DFT results

r2SCAN+rVV10 run on CdSn2As2 (F222, no. 22) finished: formation enthalpy = -0.1 eV/atom
r2SCAN meta-GGA run on ScSi3 (I4/mmm, no. 139) finished: formation enthalpy = -0.2 eV/atom